Calculated properties

compound & space group & method & result \\
\hline
cubic yttrium bismuth selenide (YBi3Se4) & Pm-3m, #221 & GGA-PBEsol & density 7.888 g/cm³; mean distance to the nearest neighbour 3.006 Å; lattice constant a 6.011 Å; mean distance from Bi to its 6 nearest neighbours 3.006 Å; mean distance from Y to its 6 nearest neighbours 3.006 Å \\
rhombohedral gallium iron oxide (Ga3FeO6) & R3, #146 & GGA-PBEsol & density 6.089 g/cm³; mean distance to the nearest neighbour 1.933 Å; lattice constant a 5.023 Å; lattice constant c 13.52 Å; mean distance from Fe to its 6 nearest neighbours 2.043 Å; mean distance from Ga to its 6 nearest neighbours 2.006 Å \\
monoclinic PbSi3C3Sn & Pm, #6 & GGA-PBE & density 5.684 g/cm³; mean distance to the nearest neighbour 2.049 Å; lattice constant a 5.294 Å; lattice constant b 3.243 Å; lattice constant c 15.19 Å; β of the conventional cell 90.88 ° \\
tetragonal magnesium tin zinc oxide (MgSnZn8O10) & P-4, #81 & GGA-PBEsol & density 5.523 g/cm³; mean distance to the nearest neighbour 1.993 Å; lattice constant a 7.304 Å; lattice constant c 4.656 Å; mean distance from Mg to its 4 nearest neighbours 1.982 Å; mean distance from Sn to its 4 nearest neighbours 2.214 Å \\